Compound & Symmetry & Theory & Enthalpy of formation [eV per atom] \\
\hline
NaSr5Ca2MnMo7O32 & P-4 & r2SCAN+rVV10 & -2.63 \\
Zr₁₆N₁₇ & R3̄m & r2SCAN & -1.86 \\
Hf₃In₈Sc₉CsSe₂₄ & R3̄m & r2SCAN+rVV10 & -1.44 \\
Sn₃ZnO₇ & P6₃ & r2SCAN & -1.72 \\
CdHg₂Na₂S₄ & Pbcn & r2SCAN+rVV10 & -0.73 \\
ZrCa₆O₈ & Fm3̄m & r2SCAN0 & -3.34 \\
SrBa₂Li₆Te₆ & R3̄ & r2SCAN+rVV10 & -1.53 \\
Ga₂Zr₆Sc₃Ge₆Te & Pnma & r2SCAN+rVV10 & -0.88 \\